Calculated properties

1. L12 Pd$_{3}$La: RPBE + Boltzmann transport with electron-phonon scattering (remark: the same calculation in r2SCAN missed its lab check) ρ$_{ph}$(295 K) 8.17 μΩ-cm, carrier mean free path of the electrons at 295 K, as the ρλ product over the electron-phonon resistivity 23.8 nm
2. InGaZnO$_{4}$ (amorphous, quench rate = 3 K/ps), Ga atom (bonded to 5 O; 3.50 Å from the defect) at an O vacancy holding one H (charge +1; as H on metal; the missing O was bonded to 1 Ga and 3 Zn; nearest metals Ga at 1.8 Å, Zn at 1.9 Å, Zn at 2.9 Å, Zn at 3.1 Å and Ga at 3.3 Å): LAK on r2SCAN geometries (remark: such values missed their lab check; a learned potential made the glass; includes a lasting rearrangement of the glass) C_Q (e²qQ/h) of ⁷¹Ga -7.6 MHz
3. Ga-Zn-O in the amorphous phase (Ga:Zn at. ratio 1:1), Ga atom (bonded to 5 O at 1.84 to 2.14 Å), quenched structure 2, no defects: r2SCAN with semicore states (remark: such values missed their lab check; a learned potential made the glass) C_Q (e²qQ/h) of ⁷¹Ga -14.8 MHz
4. H$_{2}$_i molecule in a-In-Ga-Zn-O at an In:Ga:Zn atomic ratio of 2:1:2, site-averaged next to voids, Fermi level at E$_{c}$, reference state: gaseous H$_{2}$: HSE06 hybrid DFT (remark: a learned potential made the glass; not checked against measurements) formation energy of intact H$_{2}$ in charge state 0 0.26 eV